First-principles data

At the r2SCAN on r2SCAN+rVV10 geometries level, a surface Ti atom (bonded to 4 O, and to N of the adsorbate; 0.9 Å below the adsorbate-free surface's top heavy atom) beside the adsorbed product of the step Hf(NMe2)3* → Hf(NMe2)2* + NMe2* (earlier: Hf(NMe2)4 dissociates at its bond to NMe2) on bare (101) surface of anatase TiO$_2$ (surface concentration Γ = 0.86 nm⁻²) (remark: the product may have lower forms) shows an atoms-in-molecules (AIM) charge on Ti in the ground state of 2.21 e.